DFT results

Crystal	Space group	Theory	Result
Ag₂NiPdO₄	P2/m, monoclinic	r2SCAN+U	maximum sphere-projected spin moment 1.67 μB
C₂H₁₀O₃S	P2₁/c, monoclinic	r2SCAN+rVV10	mean atoms-in-molecules (AIM) charge on C -0.20 e; mean atoms-in-molecules (AIM) charge on H 0.31 e; mean atoms-in-molecules (AIM) charge on O -1.30 e; mean atoms-in-molecules (AIM) charge on S 1.26 e
ordered FeI₂.₅Br₀.₅	P1, triclinic	r2SCAN+U+rVV10	effective mass of electrons in the [111] direction 1.6 m0
PtZn₄	I4/m, tetragonal	DFT-r2SCAN	mean atoms-in-molecules (AIM) charge on Pt -1.12 e; mean atoms-in-molecules (AIM) charge on Zn 0.28 e
Ti₄N₃	Cmmm, orthorhombic	DFT-r2SCAN	ε2 at 3 eV excluding the intraband (Drude) term 9.6; ε2 at 5 eV excluding the intraband (Drude) term 6.5
RbKTiCl₆	P312, trigonal	r2SCAN+rVV10 shifted to the HSE06 gap	long-wavelength refractive index 1.74; ε∞ 3.03; n(589 nm) 1.81; optical anisotropy Δn in the long-wavelength limit 0.006; birefringence value (Δn) at λ = 589 nm 0.015; V-number 13
Ta8Nb2Au	C2/m	DFT-r2SCAN	real part of the dielectric function at 633 nm -8.4; imaginary permittivity ε″ at 633 nm 20
Ti₄Ta₂WMo₂	P1̄, triclinic	DFT-r2SCAN	CIELAB lightness L* 78; CIE a* 4; CIELAB b* 3; chroma in the CIE L*a*b* colour space 5
Sc₃RhGa₃	C2/m, monoclinic	DFT-r2SCAN	Sc 3d contribution to N(EF) in states per eV per Sc atom 0.59; Rh 4d contribution to N(EF) in states per eV per Rh atom 0.30; Ga 4s contribution to N(EF) in states per eV per Ga atom 0.015; Ga 4p contribution to N(EF) in states per eV per Ga atom 0.28
As2TeSe2	R-3m	r2SCAN+rVV10	zz component of the As electric-field-gradient tensor in its principal axis system 0.79 ×10²¹ V/m²; asymmetry parameter of the electric field gradient at As 0.00; As quadrupolar coupling constant CQ (absolute value) 5.91 MHz; highest zero-field quadrupole resonance frequency of the As nuclei 2.95 MHz; zz component of the Te electric-field-gradient tensor in its principal axis system 16.4 ×10²¹ V/m²; asymmetry parameter of the electric field gradient at Te 0.00
Y₁₂Co₅Bi	Immm, orthorhombic	DFT-r2SCAN	V/N 25 Å3/atom
Fr₃Mn₂Cl₇	I4/mmm, tetragonal	r2SCAN+U+rVV10	Mn 3d orbital occupancy per atom 5.2; manganese 3d band centre (filled states only, valence band top at zero) -2.48 eV; Cl 3p orbital occupancy per atom 5.7; chlorine 3p band centre (filled states only, valence band top at zero) -1.59 eV
Li4Cu3CrO8	R-3m	r2SCAN+U	magnetic moment per atom 0.0 Bohr magnetons per atom
Ca₂PdZn₁₆	R3m, rhombohedral	DFT-r2SCAN	formation energy -0.3 eV per atom
FePdAgAu	P4mm, tetragonal	DFT-r2SCAN	DOS at EF 0.54 per eV per atom
KUSiO₅(OH)	P2₁, monoclinic	DFT-r2SCAN	zz component of the H electric-field-gradient tensor in its principal axis system 4.01 ×10²¹ V/m²; asymmetry parameter of the electric field gradient at H 0.03; H quadrupolar coupling constant CQ (absolute value) 0.277 MHz; highest zero-field quadrupole resonance frequency of the H nuclei 0.210 MHz; zz component of the Si electric-field-gradient tensor in its principal axis system -2.01 ×10²¹ V/m²; asymmetry parameter of the electric field gradient at Si 0.49